Crystal & Symmetry & Case & Method & Remark & Result \\
\hline
InGaZnO$_{4}$ (amorphous, low density, 4.75 g/cm³) & - & Ga atom (neighbours O at 1.82, 1.88 and 1.91 Å; H at 1.55 Å; nearest metal Zn at 2.96 Å; 1.55 Å from the defect) at an O vacancy holding one H (charge -1; as H on metal; the missing O was bonded to 2 In and 1 Ga; nearest metals Ga at 1.7 Å, In at 2.6 Å, Ga at 3.2 Å, Zn at 3.3 Å and In at 3.5 Å) & HSE06 ΔSCF on r²SCAN geometries & not checked against measurements; a learned potential made the glass; it may ionize in a larger cell; metals trap two of the electrons, and in HSE06 such forms are almost never as stable as charge +1; without the cell's charged background, about 0.2 eV higher per unit of positive charge & core-level Ga 2p binding-energy shift (relative to its element's mean in the defect-free film) -0.08 eV \\
N-doped 2H-MoSe$_{2}$ (P63/mmc) with 2.08% of Se sites substituted (6.7×10²⁰ cm⁻³) & - & layered bulk, neutral dopants in a periodic supercell, undoped r2SCAN+rVV10 lattice parameters, without SOC & LAK on r²SCAN+rVV10 geometries & not checked against measurements; its carriers are neither clearly free nor bound & energy of the conduction valley at 0.25 of the way from K to H relative to the band edge (undoped host) 0.172 eV; change on doping in the energy of the conduction valley at 0.25 of the way from K to H relative to the band edge -0.103 eV; depth of the valence valley at K below the valence band edge (undoped host) 0.313 eV \\
amorphous oxide with a metal composition of In:Ga:Zn = 1:1:4 & - & O atom (of those within 4 Å) whose 1s level changes most at an O vacancy (charge +2) & r²SCAN with half a core hole & such values missed their lab check; a learned potential made the glass; some sites include a lasting rearrangement of the glass & shift of the centroid of the O K-edge absorption (relative to the same atom without the defect, mean over 16 sites) -0.21 eV; shift of the centroid of the O K-edge absorption (relative to the same atom without the defect, lowest of 16 sites) -1.05 eV; shift of the centroid of the O K-edge absorption (relative to the same atom without the defect, highest of 16 sites) 0.21 eV; scatter (1σ) of the shift of the centroid of the O K-edge absorption (over 16 sites) 0.30 eV; shift of the centroid of the O K-edge absorption (relative to the same atom without the defect, mean over the 4 sites where it's bonded to 1 In, 1 Ga and 1 Zn) -0.08 eV; shift of the centroid of the O K-edge absorption (relative to the same atom without the defect, mean over the 3 sites where it's bonded to 4 Zn) -0.13 eV \\
C-decorated hcp Ru (10 $\bar{6}$ $\bar{4}$ 1)/(8 $\bar{6}$ $\bar{2}$ $\bar{9}$) 70° asymmetric GB & - & lowest-energy configuration found, 7.94 solute atoms/nm² & r2SCAN & not checked against measurements; the solute changed the boundary's structure & segregation energy from its most stable site in bulk Ru (negative if bound) (mean per solute atom) -1.40 eV \\
reaction 3 Al(CH3)3(g) + TiI4(g) → Al3Ti(s) + 5/2 C2H6(g) + 4 CH3I(g) & - & - & RPBE//rev-vdW-DF2 & this method missed its lab check, putting depositions too far uphill & electronic reaction energy 1.49 eV; reaction free energy with each gas at 1 bar (200 °C) 1.17 eV; reaction free energy with each gas at 1 bar (300 °C) 1.06 eV; reaction free energy with each gas at 1 bar (400 °C) 0.97 eV \\
HfO$_{2}$/SiO$_{2}$/Si(001) structure with nitridation of the SiO$_{2}$ layer & - & O atom (bonded to 2 Si at 1.61 to 1.69 Å with an angle of 133°; 1.6 Å from the defect's centre; at the Si/SiO2 interface at the channel's upper face) at a Si dangling bond (backed by two Si and one O) (charge +1; 0.9 Å into the Si from the Si/SiO2 interface at the channel's upper face) in a stack & HSE06 ΔSCF & atoms' shifts narrowly missed their lab check; one small model of the interface & core-level O 1s binding-energy shift (relative to the same atom without the defect) 0.76 eV \\
an isolated pair of neutral P and Ti atoms & - & lowest electronic state found & scalar-relativistic r²SCAN & - & energy of the next electron configuration found above the lowest (0.15 Å apart) 0.45 eV; energy of the next electron configuration found above the lowest (0.2 Å apart) 0.08 eV; energy of the next electron configuration found above the lowest (0.3 Å apart) 1 eV; energy of the next electron configuration found above the lowest (0.35 Å apart) 0.44 eV; energy of the next electron configuration found above the lowest (0.4 Å apart) 0.13 eV; energy of the next electron configuration found above the lowest (0.45 Å apart) 0.47 eV \\
amorphous In-Ga-Zn oxide (In:Ga:Zn = 3:1:1) & - & O atom (bonded to 2 In and 1 Zn at 1.92 to 2.10 Å), defect-free, quenched sample 4 & r²SCAN with semicore states & such values missed their lab check; a learned potential made the glass & quadrupole coupling C_Q of ¹⁷O 4.40 MHz \\
TaN & P-6m2 & randomly placed Ta vacancies, 5.9 per 100 lattice sites, or 12% of the Ta sites & r²SCAN on PBEsol geometries & - & rough share of the projected density of states at the Fermi level (on Ta) 89 %; rough share of the projected density of states at the Fermi level (on N) 11 % \\
product complex for the gas-phase ligand-exchange reaction WCl$_{5}$ + SiH(CH$_{3}$)$_{3}$ → WHCl$_{4}$ + SiCl(CH$_{3}$)$_{3}$ & - & doublet state & PBE0-D3(BJ)//ωB97X-D3(BJ) & not checked against measurements; strong spin-orbit coupling is left out & enthalpy at 298 K relative to the separated reactants -61.5 kJ/mol \\
wurtzite AlN(0001) capacitor with B-terminated TiB$_{2}$(0001) electrodes under short-circuit boundary conditions & - & 8 cation planes thick, AlB2-type TiB2 strained to fit the film, abrupt single-domain model, at the interface that the polarization points away from & r²SCAN+rVV10 & not checked against measurements & areal density of contacts from the film's N to the electrode's B 12.0 per nm²; shortest length of contacts from the film's N to the electrode's B 1.60 Å; mean length of contacts from the film's N to the electrode's B 1.60 Å \\
unsupported (100) nanosheet comprising 8 cationic layers of t-HfO$_{2}$ (P42/nmc) & - & top and bottom surfaces each with 1 × (3 O removed, 2 N put in their place) per 37 Å² in-plane cell, indices in the 3.6 × 3.6 × 5.2 Å basis & HSE06 on r²SCAN+rVV10 geometries & not checked against measurements; it may have no barrier to the lower form; only metastable & surface energy (mean of both faces, relative to the crystal and free NH3 and H2O at 0 K) 3.21 J/m²; energy relative to the bulk monoclinic (P21/c) phase and free NH3 and H2O at 0 K 1075.3 meV per cation; magnitude of the difference between its faces' vacuum levels 0.00 eV \\
the reaction cyclo[C(CH2CH3)(O)CHCHCHCH]* → (EtCp)* + O* on Ni(111) & - & - & r²SCAN+rVV10//rev-vdW-DF2 & the same calculation in rev-vdW-DF2 missed its lab check & activation barrier from the adsorbed reactant 0.39 eV \\
α-cristobalite SiO2(101) with 4.9 single silanols per nm² & - & etch step (*O)Si(CH3)3 + HF(g) → *OH + SiF(CH3)3(g) (HF breaking the last Si-O back bond), 1.63 nm² cell & RPBE//r²SCAN+rVV10 & not checked against measurements & adsorption energy before reaction (negative if bound) -0.28 eV; reaction energy (from the separated reactants to the separated products) -0.52 eV; reaction energy (from the separated reactants to the adsorbed products, before desorption) -0.46 eV; desorption energy of the gaseous product -0.06 eV \\
the MnP-type NiSi(010) / 12.3 N atoms per nm² / MnP-type NiSi(010) junction & - & listed from the bottom up, close-packed rows parallel & PBEsol + Landauer transport & the same calculation in r2SCAN missed its lab check on sharp joins of pure metals; an idealized interface; a lower structure may exist & specific resistance 4.69 fΩ m²; mean electron reflection probability 72.7 %; Landauer conductance per area 0.1553 ×10¹⁵ S/m² \\
cyclo[CCHCHCHCHCH]* on Si-terminated Mo$_{3}$Si(110) & - & - & r²SCAN+rVV10//rev-vdW-DF2 & the same calculation in rev-vdW-DF2 missed its lab check & formation energy (against CH4(g) and H2(g)) 7.03 eV \\